Computed values

tetragonal Zr3GeO8 in I-42m by DFT-PBEsol (remark: doubtful: two programs disagree under PBEsol) → κ_L (⊥ c, 300 K) 4.447 W/m-K